Within r2SCAN+SOC, the (110) surface of TlInF3 [C2/m] (4.2 Å film) is found to have an electron affinity of 3.1 eV.
Within DFT-PBEsol, a neutral vacancy on the beryllium sublattice (V(Be)) in Cd₃BeS₂Te₂ [No. 160] (32-atom cell, μi = μi(pure element)) (remark: doubtful) is found to have a formation energy E_f of 2.3 eV.
Within DFT (r2SCAN), CaSrGe (1 1 0) [No. 216] (10.4 Å thick layer) is found to have a calculated band-gap energy of 0.4 eV.
Within hybrid DFT (HSE06), SnZr₃O₈ [No. 121] is found to have an atomic volume of 11 A^3/atom.
Within hybrid DFT (HSE06), Tl₂LaNaI₆ [No. 146] is found to have a calculated largest gap near EF of 4.052 eV and a calculated energy separation between the highest filled and lowest empty states of 4.052 eV.
Phosphorus substituting for sulfur (P(S)) (site 4 of 4) in SnPb₂S₂Se [No. 6] (1 out of 8) was studied in DFT-PBEsol, where its ΔE_sub equals 1.4 eV.
TiRbKBrCl₅ [No. 44] was studied in PET-OMat-S (machine-learned potential) (remark: doubtful: the cell and its end members may not have kept one structure), where its excess enthalpy over a mechanical mixture of I4mm Rb₂TiBrCl₅ and I4mm K₂TiBrCl₅ equals 0.893 meV/atom.
Within OFR2, a neutral ruthenium-on-palladium antisite defect (Ru(Pd)) in PdRuSi₄ [No. 166] (periodic cell with 24 atoms) is found to have a mean density of states in a window of roughly ±0.4 eV centred on EF of 0.464 states/eV per atom.
Within DFT-PBEsol, Al₃MgEu [No. 22] is found to have a unit-cell parameter a of 6.109 Å, a lattice parameter b of 6.121 Å, a c lattice constant of 11.64 Å, a calculated density of 3.927 g/cc, an average nearest-neighbour interatomic distance of 2.757 Å and an average distance between Mg and its 8 nearest neighbours of 2.888 Å.
SnPb₄Se₂Te₃ (0 1 0) [No. 8] (8.9 Å thick layer) was studied in hybrid DFT (HSE06), where its calculated smallest valence-to-conduction band gap at the same k-point equals 1.462 eV.
A slab model of the (110) surface of CuTiZr₂ (roughly 11 Å in thickness, outermost Cu sites occupied by Mn) was studied in optB88-vdW (remark: doubtful), where its mean density of states in a window of roughly ±0.2 eV centred on EF equals 1.222 states/eV per atom.
KAs (0 0 1) [No. 19] (5.8 Å thick layer) was studied in HISS, where its IP equals 2.4 eV.
Within hybrid DFT (HSE06), Cu₃SrGe₂ (1 1 0) [No. 12] (7.8 Å thick layer) is found to have a WF of 3.5 eV.
Within mBEEF, the (10-10) surface of Ta2RuN3 [P-62m] (17.7 Å film) is found to have a mean density of states in a window of roughly ±0.2 eV centred on EF of 0.455 states/eV per atom.
Within GFN1-xTB (tight binding), Ag₂MgI₄ [No. 121] is found to have an orientationally averaged effective hole mass (harmonic average) of 0.881 mₑ, a polycrystalline shear modulus in the Voigt-Reuss-Hill approximation of 6.01 GPa, a Hill Young's modulus EH of 15.47 GPa, a c11 of 16.03 GPa, a c12 of 9.37 GPa and a c13 of 9.83 GPa.
Within DFT (r2SCAN), manganese substituting for silver (Mn(Ag)) in Ag₃AsO₄ [No. 218] (1 out of 12) is found to have a mean density of states in a window of roughly ±0.4 eV centred on EF of 0.051 states/eV per atom, a near-EF spin polarization of -0.82 %, a total spin moment ms of the cell of 4.996 μ_B and a largest local magnetic moment (spin contribution) of 4.260 μ_B.
Within DFT-PBEsol, Zr₄C₃O [No. 65] is found to have a Debye temperature derived from elastic moduli of 690.4 K.
Hg₃CdS₂Te₂ [No. 160] was studied in DFT-PBEsol, where its formation energy per atom equals -0.2 eV per atom.
A neutral Sc vacancy (site 1 of 2) in Sc6Ge2PTe3 [C2/m] (36-atom cell, from the pure elements) was studied in PET-MAD-S 1.6 (machine-learned potential), where its formation energy E_f equals 3.7 eV.
Within DFT (r2SCAN), Ag₄SbSe₄ (1 1 0) [No. 12] (7.4 Å thick layer) is found to have an IP of 5.6 eV.
Within HSE06+D3(BJ), a neutral H interstitial in LuSBr [Pmmn] (24-atom cell, from the pure elements) (remark: doubtful: it includes the strain energy of another functional's geometry) is found to have a formation energy E_f of 2.2 eV.
Within SevenNet-0 (machine-learned potential), neutral interstitial ruthenium (Ruᵢ) in RuKTeO₆ [No. 149] (27-atom cell, μi = μi(pure element)) (remark: not the ground state) is found to have a formation energy E_f of -0.4 eV.
ZrLaSi (1 0 0) [No. 129] (6.4 Å thick layer) was studied in hybrid DFT (HSE06), where its mean density of states in a window of roughly ±0.2 eV centred on EF equals 0.749 states/eV per atom.
Within PET-OMat-S (machine-learned potential), AlPtNi [No. 62] is found to have an atomic volume of 13 A^3/atom.